Calculated properties

TiMoAs (space group #189)
functional: r²SCAN
formation energy: -0.67 eV per atom

ordered In0.8Ga0.2P0.2Sb0.8 (space group #160)
functional: HISS
volume: 31.5 Å³ per atom